amorphous InGaZnO4 of low density (5.24 g/cm³), Zn atom (bonded to 5 O; 2.59 Å from the defect) at interstitial H (charge -1; as a hydroxyl; nearest metals Zn at 2.3 Å, Zn at 2.6 Å, In at 2.9 Å, In at 3.0 Å and In at 3.3 Å) / r²SCAN (remark: not checked against measurements; a learned potential made the glass; metals trap two of the electrons, and in HSE06 such forms are almost never as stable as charge +1; without the cell's charged background, about 0.2 eV higher per unit of positive charge; with the core hole its sign may differ) / initial-state Zn 1s binding-energy shift (relative to its element's mean in the defect-free film): 0.23 eV / initial-state Zn 1s binding-energy shift (relative to the same atom without the defect): -0.20 eV